Computed values

[PBE0-D3(BJ) on r2SCAN+rVV10 geometries] SrTiO3 (amorphous), reaction Sr-O + HCl → Sr-Cl + H-O of one molecule with one Sr-O bond, at one 2.66 Å bond chosen for a low-lying TS, where the attacked Sr has 7 O neighbors and the leaving O has 1 Ti and 3 Sr, at 81°, 107° and 136° to the bond (remark: a learned potential made the glass; the molecule falls apart with no barrier): calculated supercell band gap at Γ in the product state = 5.27 eV
[PBEsol on r2SCAN geometries] Na atom inserted into amorphous Zr41Si11N48, largest interstitial voids as initial sites, relaxed, arithmetic mean over sites (remark: the same calculation in r2SCAN missed its lab check; a learned potential made the glass; other atoms move most in some hops; single hops understate the barrier to diffusion): minimum single-hop barrier = 1.59 eV, E_sol at the saddle point of the easiest hop, referenced to bulk Na = 1.79 eV